PBEsol ΔSCF on r2SCAN+rVV10 geometries run on pristine NiAl (110) facet, surface Ni atom (bonded to 6 Al and 4 Ni, and to Si of the adsorbate; 0.2 Å below the adsorbate-free surface's top heavy atom) beside intact adsorbed SiF4, 1.08 nm⁻² coverage (remark: its lab check passed, but had no case like this; partly dissociated, with a bond stretched by over 18%) finished: core-level Ni 2p3/2 binding energy (from the Fermi level, calibrated to one measured line) = 853.29 eV, core-level Ni 2p3/2 binding-energy shift (relative to the substrate's own line) = 0.42 eV